Simulation summary

Q: What does HSE06 on r²SCAN geometries give for a Ga atom (bonded to 4 O; 3.22 Å from the defect) at an O vacancy holding one H (charge -1; as H on metal; the missing O was bonded to 1 Ga and 2 Zn; nearest metals Ga at 1.7 Å, Zn at 1.9 Å, Zn at 2.1 Å, Ga at 3.2 Å and Ga at 3.6 Å) in amorphous InGaZnO4 (a-InGaZnO4) (remark: such values missed their lab check; a learned potential made the glass; it may ionize in a larger cell; metals trap two of the electrons, and in HSE06 such forms are almost never as stable as charge +1)?
A: The C_Q (e²qQ/h) of ⁷¹Ga is -29.7 MHz.

Q: What does LAK on r²SCAN geometries give for a Ga atom (bonded to 4 O; 2.75 Å from the defect) at interstitial H (charge +1; as a hydroxyl; nearest metals Ga at 2.4 Å, Zn at 2.6 Å, In at 2.6 Å, Ga at 2.7 Å and Zn at 2.9 Å) in amorphous phase of In-Ga-Zn-O with 1:3:2 cation stoichiometry (remark: such values missed their lab check; a learned potential made the glass)?
A: The C_Q (e²qQ/h) of ⁷¹Ga is 18.8 MHz.

Q: What does r2SCAN give for a Ga atom (bonded to 4 O; 3.43 Å from the defect) (the lower in coupling of 2 such) at an O vacancy holding one H (charge -1; as H on metal; the missing O was bonded to 4 Ga; nearest metals Ga at 1.2 Å, Ga at 1.5 Å, Ga at 3.2 Å, Ga at 3.4 Å and Ga at 3.4 Å) in amorphous Ga2O3 (a-Ga2O3) (remark: such values missed their lab check; a learned potential made the glass; metals trap two of the electrons, and in HSE06 such forms are almost never as stable as charge +1)?
A: The C_Q (e²qQ/h) of ⁷¹Ga is -25.6 MHz and the asymmetry ηQ of the quadrupole coupling tensor is 0.51.

Q: What does LAK on r²SCAN geometries give for a Ga atom (bonded to 5 O; to 4 O without the defect; 3.63 Å from the defect) at an O vacancy holding one H (charge -1; as H on metal; the missing O was bonded to 2 In and 1 Ga; nearest metals Ga at 1.9 Å, In at 2.2 Å, In at 2.5 Å, In at 3.5 Å and In at 3.7 Å) in amorphous phase of In-Ga-Zn-O with 3:1:1 cation stoichiometry (remark: such values missed their lab check; a learned potential made the glass; it may ionize in a larger cell; metals trap two of the electrons, and in HSE06 such forms are almost never as stable as charge +1)?
A: The C_Q (e²qQ/h) of ⁷¹Ga is -10.5 MHz.

Q: What does r2SCAN give for a Ga atom (neighbours O at 1.93, 1.94, 1.97 and 2.03 Å; H at 1.58 Å; nearest metal Ga at 2.73 Å; 1.58 Å from the defect) at an O vacancy holding two H (charge 0; as two H on metals; the missing O was bonded to 3 Ga; nearest metals Ga at 2.0 Å, Ga at 2.0 Å, Ga at 2.5 Å, Ga at 3.2 Å and Ga at 3.6 Å) in indium gallium oxide (amorphous, 1 In per 5 Ga) (remark: such values missed their lab check; a learned potential made the glass; the sign means little, as η is near 1)?
A: The C_Q (e²qQ/h) of ⁷¹Ga is -28.9 MHz and the asymmetry ηQ of the quadrupole coupling tensor is 0.96.